DFT results

Q: What does DFT-HSE06 give for InAlSb2 [P-4m2] (+2% biaxial strain in the (001) plane, other dimensions held)?
A: The theoretical band gap is 0.89 eV.

Task: estimate the DFT (LDA) result for tetragonal In4PAsSb2 [P-4m2].
Answer: formation energy per atom -0.12 eV per atom

Task: estimate the TM result for NiAl4Ga [P4/mmm] (on the lattice of NiAl4Si).
Answer: density of states N(E) averaged over approximately E_F ± 0.2 eV 0.237 states/eV per atom

As measured, unstrained GaN (P63mc) has a band gap of 3.4 eV (bulk).
Task: estimate the SOGGA11 result for wurtzite gallium(III) nitride [P6_3mc] (-1.2% [1-100] uniaxial strain).
Answer: theoretical band gap 2.05 eV

Task: estimate the DFT-PBEsol result for Ga4PAs3 [Pm].
Answer: mean atomic volume 22.0 Å3/atom

Task: estimate the DFT-r2SCAN result for cubic MgScCuSn [F-43m] (lattice fixed to that of MgScPdSn).
Answer: softest optical mode frequency at q = 0 (negative if unstable) 76.58 cm^-1 and conduction-electron mean free path at 300 K 6.753 nm

Q: What does DFT-r2SCAN give for orthorhombic In2Ga2AsSb3 [Pmm2] ((100)-plane biaxial strain: +2%)?
A: The a is 4.344 Å, the b lattice parameter is 4.504 Å, the length of lattice vector c is 12.76 Å, the D_calc is 5.384 g/cm³, the mean distance to the closest neighbouring atom is 2.678 Å and the smallest first-neighbour distance of gallium is 2.564 Å.

Q: What does WC give for trigonal Nb2W2RuC5 [P3m1]?
A: The density of states N(E) averaged over approximately E_F ± 0.2 eV is 0.362 states/eV per atom.